CHNH adsorbed on δ-Ni2Si(100) (b < a < c setting) with Ni termination was studied in rev-vdW-DF2, where its q_Bader(ads) equals -0.33 e, its work function change upon adsorption at one adsorbate per 1.05 nm² equals -0.49 eV and its highest harmonic vibrational frequency of the adsorbate equals 3319 cm^-1.
Within r2SCAN+rVV10, the reaction Si-H* + MoO2Cl2 → Si-MoO2Cl* + HCl (with one of its O inserted into a bond of the surface) on H/Si(100)-(2×1) at one H per dimer atom (1.18 nm² supercell) (remark: not checked against measurements; other bonds change too) is found to have a ΔE, separated reactants → adsorbed products of 0.21 eV.
Within ωB97M-V/SMD//B3LYP-D4, the formation of Si(SiH3)3(OP(O)(OH)2) and HCl from H3PO4 and SiCl(SiH3)3 in water (1 M undissociated species in pure water, implicit solvent only) (remark: checked against only a few measurements) is found to have a Gibbs free energy of reaction at 25 °C of 22.1 kJ mol⁻¹ and a reaction energy (electronic, no ZPE or thermal corrections) of 15.5 kJ mol⁻¹.
Within r2SCAN ΔSCF on r2SCAN+rVV10 geometries, an O atom (bonded to C) of intact adsorbed CO on non-crystalline HfO2 carrying 6.7 OH per nm² of surface (θ = 0.84 nm⁻²) (remark: its lab check passed, but had no case like this; one small patch, and a learned potential made the glass) is found to have an O 1s XPS shift due to initial-state effects, measured from the substrate's own peak of 4.42 eV.
zincblende AlN with 18.8% Hf and 6.25% charge-compensating vacancies on the cation sublattice (unstressed, disorder represented by a single Al36Hf9N48 quasirandom cell) was studied in r2SCAN (remark: not checked against measurements), where its a equals 4.464 Å.
A C atom (in C6H19HfN4; bonded to 3 H and C; one of 2 alike) of the adsorbed product of the step N-Hf(NEtMe)3* + N2H4 → N-Hf(NEtMe)2(NHNH2)* + HNEtMe (earlier: Hf(NEtMe)4 binds at N-H and loses NEtMe as HNEtMe) on (0001)-oriented β-Si3N4 with surface concentrations of 6.0 × 10¹⁴ NH2/cm² and 6.0 × 10¹⁴ NH/cm² (θ = 0.67 nm⁻²) was studied in r2SCAN on r2SCAN+rVV10 geometries (remark: the product may have lower forms), where its ground-state partial charge on C from Bader analysis equals 0.00 e, its final-state partial charge on C from Bader analysis, including the charge of the core hole equals -1.15 e, its gain in QTAIM electron population of the adsorbate due to the core hole (exaggerates the charge transfer) equals 0.09 and its initial-state C 1s CLS range over like atoms (max − min) equals 0.08 eV.
(cyclopentadienyl)tris(dimethylamido)hafnium adsorbed on a full inhibitor layer of butyl(dimethylamino)dimethylsilane (bound by SiMe2(nBu)(NMe2) + H* → SiC6H15* + C2H7N; 2.1 per nm²) on non-crystalline SiO2 with 4.1 surface OH groups per square nanometer (supercell area 1.45 nm², p_gas = 10 Pa) was studied in transition-state theory on optB88-vdW//r2SCAN+rVV10 (remark: not checked against measurements; one patch of a glass that a learned potential made; the slab has a lower form; with estimated vibrations), where its log10 θ_mol,eq (fractional, non-reactive) at 250 °C equals -5.5.
Within transition-state theory on rev-vdW-DF2//r2SCAN+rVV10 (no better than guessing on published processes), the initial uptake of HfCl4 with no inhibitor on bare Cu(111) versus amorphous SiO2 with 4.1 F per nm² (P_prec = 10 Pa) (remark: this method missed its lab check on sticking probabilities; first steps on ideal surfaces, not a film's selectivity; one patch of a glass that a learned potential made; the limits are for a further step that takes 1 s or no time; the slab has a lower form; this approach missed its lab check on selectivity) is found to have a lower limit of log10 of the uptake rate on Cu(111) over that on fluorinated SiO2 (150 °C) of 2.8, a lower limit of log10 of the uptake rate on Cu(111) over that on fluorinated SiO2 (250 °C) of 0.0, a lower limit of log10 of the uptake rate on Cu(111) over that on fluorinated SiO2 (350 °C) of -1.9, a upper limit of log10 of the uptake rate on Cu(111) over that on fluorinated SiO2 (150 °C) of 13.8, a upper limit of log10 of the uptake rate on Cu(111) over that on fluorinated SiO2 (250 °C) of 13.7 and a upper limit of log10 of the uptake rate on Cu(111) over that on fluorinated SiO2 (350 °C) of 14.2.
nitrogen substituting for oxygen in amorphous indium zinc oxide with In:Zn = 1:1 (at an O position whose bonds measured 1.87 and 1.95 Å to Zn and 2.03 Å to In before the defect was introduced) was studied in r2SCAN (remark: a learned potential made the glass; not checked against measurements, and a related check on crystals missed; one site in one model), where its transition level (+/-) above Ev equals 0.71 eV.
Within RPBE on rescaled r2SCAN geometries, a freestanding 0.61-nm-diameter nanowire oriented along the [10-10] direction of hexagonal Ru (P63/mmc, hexagonal) (10 atoms per period) (remark: this method missed its lab check on elements' work functions) is found to have a WF of 4.12 eV.
the gas-phase reaction AlMe2(CH2tBu) → AlMe2 + CH2tBu was studied in ωB97M(2)//PBE0-D3(BJ) (remark: not checked against measurements), where its bond dissociation enthalpy (BDE) at 298 K equals 336.8 kJ mol⁻¹.
Within ωB97X-D3(BJ), gaseous SiCl(SH)⁺ (doublet, cation of: chloro(sulfanyl)silicon) is found to have a harmonic vibrational frequency of mode 1 of 6 (ascending order) of 168 cm^-1, a harmonic vibrational frequency of mode 2 of 6 (ascending order) of 325 cm^-1, a harmonic vibrational frequency of mode 3 of 6 (ascending order) of 533 cm^-1, a harmonic vibrational frequency of mode 4 of 6 (ascending order) of 701 cm^-1, a harmonic vibrational frequency of mode 5 of 6 (ascending order) of 800 cm^-1 and a harmonic vibrational frequency of mode 6 of 6 (ascending order) of 2694 cm^-1.